First-principles data

[r²SCAN] Si dangling bond (backed by two Si and one O) with added F near the interface of La-doped HfO2/SiO2 on Si(001), interface 4 (lower Si(001) face in contact with SiO2), 0.4 Å into the Si (remark: one site in one model; the site was built around H, so may be tight; a lower structure may be missing; not checked against measurements): passivation reaction energy ΔE_r (products minus reactants, F2 molecules as the atom reservoir, E_F at mid-gap of Si) = -5.47 eV, E(products) − E(reactants) for passivation by HF yielding 1/2 H2, with ε_F at silicon midgap = -2.65 eV
[HISS] an O vacancy with added 2 F near the interface of monoclinic HfO2(001) on amorphous SiO2, 0.2 Å into the monoclinic HfO2 from interface 1 (remark: one site in one model; the defect moves or rebonds away from this site; includes a wider rearrangement of the stack; not checked against measurements): passivation reaction energy (negative if exothermic) exchanging atoms with F2 molecules (Fermi level at mid-gap of monoclinic HfO2) = -6.13 eV, passivation reaction energy (negative if exothermic) from 2 HF, releasing H2 (Fermi level at mid-gap of monoclinic HfO2) = -0.05 eV